## AlGa2In3N6 (P1)
hybrid DFT (HSE06) results
remark: doubtful: it includes the strain energy of another functional's geometry
GaAl2N3–GaIn2N3 mixing energy (Cc endmembers as reference): 25.60 meV atom⁻¹